Simulation summary

Mg₄Rh₂PdAu in R3̄m
functional: DFT (r2SCAN)
Rh 4d electron count per atom (filled states): 9.0
mean energy of the filled rhodium 4d states measured from the Fermi level: -2.09 eV
Pd 4d electron count per atom (filled states): 9.6
mean energy of the filled palladium 4d states measured from the Fermi level: -3.42 eV
Au 5d electron count per atom (filled states): 9.8
mean energy of the filled gold 5d states measured from the Fermi level: -5.48 eV

KMoF4 in P-1
functional: r2SCAN+U
K 3p electron count per atom (filled states): 6.0
barycentre of the filled part of the K 3p band referenced to the valence band edge Ev: -12.12 eV
Mo 4d electron count per atom (filled states): 3.8
barycentre of the filled part of the Mo 4d band referenced to the valence band edge Ev: -2.70 eV
F 2p electron count per atom (filled states): 5.6
barycentre of the filled part of the F 2p band referenced to the valence band edge Ev: -4.43 eV

YBe₁₃ in Fm3̄c
functional: DFT (r2SCAN)
Y 4d electron count per atom (filled states): 2.0
mean energy of the filled yttrium 4d states measured from the Fermi level: -2.49 eV

Zr₆MoIn in R3̄
functional: DFT (r2SCAN)
In 5p electron count per atom (filled states): 2.6
mean energy of the filled indium 5p states measured from the Fermi level: -2.22 eV

Sr₂Au₃Al₅ in Ibam
functional: DFT (r2SCAN)
Au 5d electron count per atom (filled states): 9.6
mean energy of the filled gold 5d states measured from the Fermi level: -5.40 eV
Al 3p electron count per atom (filled states): 2.5
mean energy of the filled aluminum 3p states measured from the Fermi level: -2.90 eV

La3Au4Zn2 in C2/m
functional: DFT (r2SCAN)
La 5d electron count per atom (filled states): 2.4
mean energy of the filled lanthanum 5d states measured from the Fermi level: -2.48 eV
La 4f electron count per atom (filled states): 0.2
mean energy of the filled lanthanum 4f states measured from the Fermi level: -1.99 eV
Au 5d electron count per atom (filled states): 9.6
mean energy of the filled gold 5d states measured from the Fermi level: -4.87 eV

NbMnRhGa in F4̄3m
functional: DFT (r2SCAN)
Nb 4d electron count per atom (filled states): 4.2
mean energy of the filled niobium 4d states measured from the Fermi level: -3.01 eV
Mn 3d electron count per atom (filled states): 5.7
mean energy of the filled manganese 3d states measured from the Fermi level: -2.57 eV
Rh 4d electron count per atom (filled states): 8.2
mean energy of the filled rhodium 4d states measured from the Fermi level: -3.60 eV

Rb3U2Ge2O11 in P21/c
functional: r2SCAN+U
Rb 4p electron count per atom (filled states): 6.0
barycentre of the filled part of the Rb 4p band referenced to the valence band edge Ev: -10.08 eV
U 6d electron count per atom (filled states): 1.6
barycentre of the filled part of the U 6d band referenced to the valence band edge Ev: -4.01 eV
U 5f electron count per atom (filled states): 2.5
barycentre of the filled part of the U 5f band referenced to the valence band edge Ev: -2.20 eV

TiVMoMn in P4mm
functional: DFT (r2SCAN)
Ti 3d electron count per atom (filled states): 2.9
mean energy of the filled titanium 3d states measured from the Fermi level: -1.51 eV
V 3d electron count per atom (filled states): 3.9
mean energy of the filled vanadium 3d states measured from the Fermi level: -1.70 eV
Mo 4d electron count per atom (filled states): 5.5
mean energy of the filled molybdenum 4d states measured from the Fermi level: -2.02 eV

C₆H₈BKN₄ in Cmc2₁
functional: r2SCAN+rVV10
K 3p electron count per atom (filled states): 6.0
barycentre of the filled part of the K 3p band referenced to the valence band edge Ev: -11.56 eV
B 2p electron count per atom (filled states): 2.1
barycentre of the filled part of the B 2p band referenced to the valence band edge Ev: -2.92 eV
C 2p electron count per atom (filled states): 2.9
barycentre of the filled part of the C 2p band referenced to the valence band edge Ev: -3.93 eV

ZrMo4 in I4/m
functional: DFT (r2SCAN)
Zr 4d electron count per atom (filled states): 3.1
mean energy of the filled zirconium 4d states measured from the Fermi level: -2.09 eV
Mo 4d electron count per atom (filled states): 5.2
mean energy of the filled molybdenum 4d states measured from the Fermi level: -2.37 eV

RbNi₂Se₃ in R3̄m
functional: DFT (r2SCAN)
Rb 4p electron count per atom (filled states): 6.0
barycentre of the filled part of the Rb 4p band referenced to the valence band edge Ev: -11.50 eV
Ni 3d electron count per atom (filled states): 8.7
barycentre of the filled part of the Ni 3d band referenced to the valence band edge Ev: -1.47 eV
Se 4p electron count per atom (filled states): 4.6
barycentre of the filled part of the Se 4p band referenced to the valence band edge Ev: -3.09 eV

Na2BiMoF8 in P2/m
functional: r2SCAN+U
Bi 6s electron count per atom (filled states): 1.9
barycentre of the filled part of the Bi 6s band referenced to the valence band edge Ev: -9.04 eV
Bi 6p electron count per atom (filled states): 0.9
barycentre of the filled part of the Bi 6p band referenced to the valence band edge Ev: -5.75 eV
Mo 4d electron count per atom (filled states): 3.8
barycentre of the filled part of the Mo 4d band referenced to the valence band edge Ev: -2.39 eV

C6H18N4O6 in P21/c
functional: r2SCAN+rVV10
N 2p electron count per atom (filled states): 2.9
barycentre of the filled part of the N 2p band referenced to the valence band edge Ev: -7.09 eV

Tl₂AgUSe₄ in P2/m
functional: r2SCAN+rVV10
Tl 6s electron count per atom (filled states): 1.8
barycentre of the filled part of the Tl 6s band referenced to the valence band edge Ev: -4.92 eV
Tl 6p electron count per atom (filled states): 1.0
Ag 4d electron count per atom (filled states): 9.8
barycentre of the filled part of the Ag 4d band referenced to the valence band edge Ev: -3.58 eV
U 6d electron count per atom (filled states): 2.6

K3(CO3)2 in Pnnm
functional: DFT (r2SCAN)
K 3p electron count per atom (filled states): 6.0
mean energy of the filled potassium 3p states measured from the Fermi level: -12.09 eV
C 2p electron count per atom (filled states): 1.3
mean energy of the filled carbon 2p states measured from the Fermi level: -6.03 eV
O 2p electron count per atom (filled states): 4.8
mean energy of the filled oxygen 2p states measured from the Fermi level: -3.22 eV